First-principles data

We ran r2SCAN on Pt at the Cu/TaN coincidence phase boundary, (111) plane of Cu against the N-terminated (0001) plane of WC-type TaN (substituting on the most open Cu site, one solute atom per 0.66 nm², matched at 4:3 surface cells, rotated by 30°, TaN strained by -0.6% and -0.6%) (remark: not checked against measurements; an idealized interface, with no sites tried inside the TaN) and found that its segregation energy ΔE_seg from a bulk Cu substitutional site (negative if bound) is -0.01 eV.
When Pd segregated at the Σ7 (321)[-111] symmetric tilt grain boundary in fcc Cu (substituting for Cu 3.4 Å from the boundary plane, one solute atom per 0.96 nm²) is calculated with r2SCAN (remark: this method missed its lab check), the segregation energy ΔE_seg from a bulk Cu substitutional site (negative if bound) is -0.06 eV.
We ran r2SCAN on interfacial Ta in the Cu(111)/SiO2(0001) coincidence interface (crystalline SiO2, α-quartz structure, O-terminated) (substituting for Cu 0.2 Å from the interface plane, one solute atom per 0.66 nm², matched at 4:1 surface cells, rotated by 0°, SiO2 strained by 2.8% and 2.8%) (remark: not checked against measurements; an idealized interface, with no sites tried inside the SiO2; may depend strongly on the coverage; the solute relaxes over 1 Å off that site) and found that its segregation energy ΔE_seg from a bulk Cu substitutional site (negative if bound) is -1.66 eV.
When Ag segregant at the O-terminated Cu(111)/α-Al2O3(0001) coincidence interface (one solute atom per 0.72 nm², matched at 13:4 surface cells, rotated by 13.9°, Al2O3 strained by -4.2% and -4.2%) is calculated with PBEsol (remark: not checked against measurements; an idealized interface, with no sites tried inside the Al2O3), the segregation energy at the most stable site, relative to a substitutional site in bulk Cu (negative = favorable segregation) is -0.10 eV.